At the PBEsol level, Ta2NbWMo2N4 (space group Amm2) shows a bulk modulus B_0 of 338 GPa.
At the r2SCAN level, Cs4Mg3Br4Cl6 (space group I4/mmm) shows a mean atomic volume of 30.2 A^3/atom.
At the PBEsol level, Mg2InH2 (space group I4/mmm) shows an E_f of -0.13 eV atom⁻¹.
At the phonons alone in r2SCAN, at 300 K level, MgAuSb (space group F-43m) shows an electron mean free path at 300 K of 22.5 nm.
According to r2SCAN+rVV10, a (0001)-oriented Mg2InB2 surface (space group R-3m) has a surface formation energy of 0.88 J/m^2.
According to HSE06, LiZn4GaN4 (space group C2) has a computed VBM–CBM gap of 1.31 eV.
According to r2SCAN, a (11-20)-oriented Bi3S4Cl surface (space group R3m) has a surface formation energy of 0.40 J/m^2.
At the r2SCAN+rVV10 level, ordered Hg0.25Cd0.5Zn0.25Se (space group I-42m) shows a bulk modulus B_0 of 57 GPa.
According to r2SCAN+rVV10, the (130) surface of CsCuMgTe3 (space group Cmcm) (remark: perhaps lowered by a distortion) has a surface formation energy of 0.30 J/m^2.
According to r2SCAN+rVV10, MgAl14O18(NO3)2(OH)6 (space group P-1) has a crystallographic density D_x of 3.37 g/cc and a cohesion energy of 5.64 eV atom⁻¹.
At the r2SCAN+rVV10 level, PdPt2P6 (space group Pbca) shows a shear modulus of 123 GPa and a modulus of elasticity of 301 GPa.
According to r2SCAN+U, Cu5MgO8 (space group I-4m2) has a mean atomic volume of 10.1 A^3/atom.